DFT results

Crystal  Space group  Functional  Remark  Result
PdPt₂Cu intermetallic  P4/mmm  vdW-DF-cx  doubtful  density of states N(E) averaged over approximately EF ± 0.4 eV 0.954 states/eV per atom
CdMg7O8  P3m1  r2SCAN+D3(BJ)  -  average volume per atom 12 Å^3/atom
La₂Cu₂Al₅Ga intermetallic  Amm2  r2SCAN  -  average volume per atom 19 Å^3/atom
Sc₄P₃Se  Pm-3m  PET-OMAD-S (machine-learned potential)  -  compression modulus 93 GPa